First-principles data

## AlH(CH3)Cl/Al3Sc(111) with mixed Al/Sc termination
rev-vdW-DF2 results
remark: some starts fell apart, so it may be short-lived
Al-Cl bond length within the adsorbate: 2.26 Å
Al-H bond length within the adsorbate: 1.74 Å